With r²SCAN (on a learned potential's structure, coarse mesh), we obtain for the clean Mo Σ3(111) GB a boundary energy of 2.283 J/m². Calculations on a (10-11) grain boundary in Ru with r2SCAN meta-GGA yield a boundary energy of 0.57 J/m², an excess volume of 0.0591 Å and a specific resistance of 0.286 fΩ m². With r2SCAN meta-GGA, we obtain for a Σ17(530) grain boundary in Cu a boundary energy of 0.941 J/m², an excess volume of 0.313 Å and a specific resistance of 0.134 fΩ m².